Calculated properties

ordered Si₁.₅Ge₀.₅C (No. 36) | PET-OMAD-S (machine-learned potential) | formation enthalpy: 0.1 eV/atom
HfW4NbC6 (P3m1) | WC | formation enthalpy: -0.2 eV/atom
KLiTa₂O₆ (No. 160) | PBE | formation enthalpy: -2.7 eV/atom
ZnCdAl (No. 99) | revTPSS (remark: doubtful: it includes the strain energy of another functional's geometry) | formation enthalpy: 0.1 eV/atom
RuVNi₂Si₈ (No. 123) | PET-OMat-S (machine-learned potential) | formation enthalpy: -0.2 eV/atom
ordered InAs₀.₅Sb₀.₅ (No. 160) | r²SCAN (remark: doubtful: it includes the strain energy of another functional's geometry) | formation enthalpy: -0.3 eV/atom
TiSn₃S₇Se (No. 156) | rev-vdW-DF2 | formation enthalpy: -0.7 eV/atom
KTlI2 (P4/mmm) | MACE-MPA-0 (machine-learned potential) | formation enthalpy: -1.2 eV/atom